{"formula": "D022 VAl3", "case": "under uniaxial strain of +1.6% in the [100] direction", "xc": "HSE06", "average DOS within approximately ±0.2 eV of the Fermi level [states/eV per atom]": 0.148, "strain energy [meV atom⁻¹]": 2.315, "uniaxial normal stress (compression negative) [GPa]": 3.214}
{"formula": "AgMnInTe3", "sg": "P1, triclinic", "case": "(100) biaxial strain, ε = -3%", "xc": "r2SCAN", "volume per atom [Å³/atom]": 32.3}
{"formula": "Ta2WN3", "sg": "P-62c, hexagonal", "xc": "HSE06", "theoretical band gap Eg [eV]": 0.00}
{"formula": "NiPdIn4", "sg": "P4/mmm", "xc": "HSE06", "volume per atom [Å³/atom]": 20.7}
{"formula": "half-Heusler ZrRhBi", "xc": "MACE-MPA-0+D3(BJ) (machine-learned potential)", "vL (polycrystal) [km/s]": 4.707, "polycrystalline transverse sound velocity [km/s]": 2.399, "θD from elastic constants [K]": 287.3}
{"formula": "InLaYAl", "sg": "F-43m, cubic", "xc": "r2SCAN", "average DOS within approximately ±0.2 eV of the Fermi level [states/eV per atom]": 0.422, "mean Fermi velocity ⟨vF⟩ [10⁵ m/s]": 4.978}
{"formula": "Rb2Au6Se3S", "sg": "Cm, monoclinic", "xc": "HSE06", "theoretical band gap Eg [eV]": 1.95}
{"formula": "MgGaAl", "sg": "I4mm, tetragonal", "xc": "HSE06", "theoretical band gap Eg [eV]": 0.00}